Calculated properties

- BiScS3 (Pnma), (001) surface, slab: large: the study of adsorption in HSE06+D4 (starting from r²SCAN+rVV10's structures) E_ads of CO (HSE06+D4) -0.26 eV